According to ωB97M-V//ωB97X-D3(BJ), the gas-phase dissociation CoEt(CO)4⁻ (rearranged) → Co(CO)4⁻ + C2H5 (remark: not checked against measurements; far from the other functionals; the double hybrid and the other functionals disagree) has a dissociation energy at 0 K of 0.20 eV. According to r2SCAN, a Ga atom (bonded to 4 O; 3.16 Å from the defect) at an O vacancy holding one H (charge +1; as H on metal; the missing O was bonded to 2 Ga and 1 Zn; nearest metals Ga at 1.8 Å, Zn at 2.1 Å, Ga at 2.7 Å, Ga at 3.6 Å and Ga at 3.6 Å) in a-GaZnO (Ga:Zn = 2:1) (remark: such values missed their lab check; a learned potential made the glass; the sign means little, as η is near 1) has a quadrupole coupling C_Q of ⁷¹Ga of -17.6 MHz and a field-gradient asymmetry η of 0.93. According to r2SCAN, an In atom (neighbours O at 2.12, 2.14, 2.18, 2.20, 2.28 and 2.32 Å; nearest metal Zn at 3.31 Å) in amorphous In-Ga-Zn oxide (In:Ga:Zn = 3:1:1) (defect-free, quenched sample 5) (remark: not checked against measurements; a learned potential made the glass) has an initial-state In 1s binding-energy shift (relative to its element's mean in the defect-free film) of -0.17 eV. According to DD-PBE0, interstitial Cl in amorphous In-Ga-Zn oxide (In:Ga:Zn = 2:1:1) (at a site where it rests at charge -1 as a chloride ion, with Cl bonded to Zn at 2.42 Å, In at 2.55 Å, Zn at 2.69 Å, Fermi level at the conduction band minimum, against ½Cl2) (remark: a learned potential made the glass; not checked against measurements; one site in one model) has a formation energy (charge -1) of -1.36 eV. According to r2SCAN+rVV10//rev-vdW-DF2, the reaction Si2Cl6* → 2 SiCl3* on Si-terminated tetragonal MoSi2(112) precovered with 3.2 PF3 per nm² (slab area 1.24 × 10⁻¹⁴ cm² per cell) (remark: the same calculation in rev-vdW-DF2 missed its lab check on clean surfaces' barriers; a lower path may have been missed; only an estimate, as no saddle converged) has an energy of the transition state relative to the gas-phase reactant of -0.14 eV. At the r2SCAN+rVV10 on r2SCAN geometries level, one impact of a neutral 25 eV Ar atom on α-quartz SiO2(0001) with 9.7 geminal silanols per nm², after 6.3 exchanges per nm² of OH for F (incident along the normal, on a line that passes 0.42 Å from F at the top and 1.70 Å from H 0.1 Å below the top, slab at 0 K) (remark: not checked against measurements; one trajectory, not a mean) shows a lasting energy change (of the relaxed slab and whatever left it, at rest, over the untouched slab and the free projectile) of 3.81 eV. According to optB88-vdW//rev-vdW-DF2, the reaction TiCpCl3* → Ti(cyclo[CCHCHCHCH])Cl3* + H* on Al-terminated Al3Ti(110) precovered with 7.1 CH3 per nm² (1.4 nm² cell) (remark: the same calculation in rev-vdW-DF2 missed its lab check on clean surfaces' barriers; the layer has a lower arrangement that the search missed; the search may have missed a lower arrangement of the layer; the layer is metastable; it binds differently on the clean surface) has an energy of the transition state less that on the clean surface, both relative to the gas of 1.61 eV. At the B3LYP-D4/C-PCM level, the second intermediate in the aqueous cleavage of the Si-N bond of Si(OSiH3)2(NH2)-NHSiH3 (a cluster model of silicon oxynitride) by HF with HCl (3 further explicit waters, etchant at 1 mol/L, its parts already together, associative path; at this point: adduct) shows a Si-N distance (bond to the leaving group) of 1.843 Å, a Si-F distance (new bond) of 1.717 Å and an angle between the new bond and the bond to the leaving group of 88 degrees. According to HSE06, near-interface P vacancy in a pseudomorphic In$_{0.5}$Ga$_{0.5}$P/GaAs(001) heterostructure (3.5 Å from interface 1 on the In$_{0.5}$Ga$_{0.5}$P side, at a site with 2 Ga and 2 In nearest neighbours) (remark: one site in one model; one charge is only metastable; includes a wider rearrangement of the stack; not converged with the cell's size; this method missed its lab check; includes rebonding) has a mass-weighted displacement ΔQ between the charge states (-1/-3) of 15.3 amu^½ Å. According to PBEsol ΔSCF on r2SCAN+rVV10 geometries, an N atom (bonded to 2 C and Hf, and to Al of the surface; one of 3 alike) of intact adsorbed Hf(NEtMe)4 on clean AlN(10-10) surface (adsorbate coverage of 0.59 per nm²) (remark: not checked against measurements; partly dissociated, with a bond stretched by over 18%; at best metastable, as a reacted form is lower) has a core-level N 1s binding-energy shift (relative to N bonded to 2 C and Hf in gaseous Hf(NEtMe)4) of 0.55 eV. At the HSE06 on r2SCAN geometries level, the recoil ejection of HfF2 from the surface of a-HfO$_2$ with 6.7 OH per nm², modified by swapping OH for F at 3.3 per nm² (whole HfF$_2$ group kicked away from the surface along its normal, ligands shared with neighbours included, 4 Hf-O and 1 F-Hf surface bonds, Hf 1.91 Å below the topmost atom, 1.19 nm² slab cell at 0 K) (remark: not checked against measurements; a learned potential made the glass) shows a frozen-atom removal energy (to take neutral HfF2 far away with every atom frozen) of 16.56 eV. At the r2SCAN level, interstitial Pd in zinc-blende ZnSe in F-43m (remark: the spin is unsure; a lower state may be missing) shows a unpaired electrons (charge +2) of 0.0, a unpaired electrons (charge +1) of 1, a unpaired electrons (charge 0) of 0.0 and a local moment on the Pd atom (charge +1, in its PAW sphere) of 0.50 μB. According to r2SCAN+rVV10 with HSE06 band edges, Mn$_\text{Cd}$ in hexagonal CdS (each chemical potential set to the energy per atom of the pure element) (remark: not checked against measurements) has a formation energy with Fermi level in mid gap of -0.66 eV and a most stable charge with Fermi level in mid gap of 0.00 e. According to LDA, a parallel bilayer of GaSe-type AlS on GaS in AbbA CaaC stacking (bottom-up stacking notation, uppercase anions, strained into a commensurate 1×1 cell) (remark: not checked against measurements) has an energy relative to AbbA BccB stacking of -0.68 meV per unit cell, an interlayer spacing between the facing atomic planes of 3.045 Å, an electrostatic potential step (vacuum above minus below) of 42.9 mV, an interlayer shear mode of rigid layers of 19.0 cm-1 and an interlayer breathing mode of rigid layers of 34.3 cm-1. At the rev-vdW-DF2 level, an ordered monolayer of the alcohol C8H18O (R-OH → RO* + ½ H2, R = octyl) on bare Ir(111) substrate (remark: this kind of calculation missed its lab check) shows a packing density with the lowest energy per molecule (out of 3.93, 4.49 and 5.24) of 3.93 molecules/nm². According to PBEsol on rescaled RPBE geometries, Br trapped at a vacancy in Ni in Fm-3m (ferromagnetic, vacancies in equilibrium, under 1 bar of Br2, if no compound forms) (remark: not checked against measurements) has a log10 of the solubility in Br atoms per host atom (100 °C) of -33.0, a log10 of the solubility in Br atoms per host atom (400 °C) of -19.9 and a log10 of the solubility in Br atoms per host atom (800 °C) of -13.8.